Calculations on LiNi4ZnGe2 (P4/mmm) with r²SCAN yield a bulk modulus of 158 GPa. Calculations on trigonal KB2O3F (P321) with r²SCAN yield a volume of 11.5 Å³ per atom. Calculations on As4O6 (R3c) with HSE06+D3 yield a theoretical band gap of 4.56 eV. When As4O6 (monoclinic, P21/c) is measured, the band gap is 4.0 eV. With optB86b-vdW, we obtain for orthorhombic silver nitrite (AgNO2) (Imm2) a density of 4.74 g/cm³ and an energy above competing phases of 88 meV/atom. Experiment gives it a density of 4453 kg/m³ (298 K). Calculations on orthorhombic CsMnTcF6 (Imma) with r²SCAN yield a formation energy of -2.66 eV per atom. Calculations on CdZnTe2 (P-4m2) with HSEsol yield a theoretical band gap of 1.75 eV. Calculations on cubic osmium trioxide (OsO3) (Fd-3m) with r²SCAN yield a largest atomic moment of 0.52 μB, a magnetisation of 0.00 T, a size of the spin polarisation at Fermi level of 0.0 % and a lead of parallel spins over the best other order of -34 meV per magnetic atom. Calculations on tetragonal K3ZnH5 (I4/mcm) with r²SCAN yield a density of 2.01 g/cm³, an energy above competing phases of -1 meV/atom and a cohesive energy of 2.06 eV/atom. Calculations on SrPb (P4/mmm) with GGA-PBE yield a density of 7.08 g/cm³, an energy above competing phases of 29 meV/atom, a cohesive energy of 2.80 eV/atom and a states at Fermi level of 0.41 per eV per atom. Calculations on tetragonal Zn2AlF7 (I4/mmm) with r²SCAN yield a volume of 21.0 Å³ per atom. Calculations on monoclinic Ba2Bi2O2S3 (C2/m) with r2SCAN+rVV10 yield a formation energy of -1.76 eV per atom. With r²SCAN, we obtain for hexagonal Mn3B (P6_322) a largest atomic moment of 3.08 μB, a magnetisation of 0.00 T, a size of the spin polarisation at Fermi level of 0.0 % and a lead of parallel spins over the best other order of -79 meV per magnetic atom.